Calculated properties

When Zr2BaO5 (space group No. 12) (absolute temperature 300 K) is calculated with r²SCAN, the frequency at 50% cumulative lattice thermal conductivity is 75 cm^-1 and the frequency at 90% cumulative lattice thermal conductivity is 418 cm^-1.